Computed values

* SiO2 on 4H-SiC(0001) and (000-1) (model 3), model's 11 Si atoms bonded to three C and one O in the 4H-SiC in a stack: PBEsol on HSE06 geometries (remark: atoms' shifts narrowly missed their lab check; one small model of the interface; the frozen core made Si's shifts 12% too large in test molecules) mean initial-state Si 2p binding-energy shift (relative to the mean line inside the 4H-SiC) 0.25 eV, lowest initial-state Si 2p binding-energy shift (relative to the mean line inside the 4H-SiC) -0.02 eV, highest initial-state Si 2p binding-energy shift (relative to the mean line inside the 4H-SiC) 0.54 eV